Calculated properties

We ran DFT (r2SCAN) on the Σ65 (11 3 0)[001] symmetric tilt grain boundary in bcc W and found that its nearest-neighbor W-W distance (shortest) is 2.53 Å.